Calculated properties

V<sub>Ba</sub><sup>0</sup> in Ba<sub>2</sub>CaOsO<sub>6</sub> (barium calcium osmium oxide) (Fm-3m, no. 225) (30-atom cell, chemical potentials of the pure elements) was studied in LDA (remark: doubtful), where its E<sub>f</sub> equals 6.25 eV.